DFT results

Q: What does r²SCAN give for the (010) surface plane of W₂MnB₂ (tungsten manganese boride) (space group #65)?
A: The surface energy is 3.07 J/m2.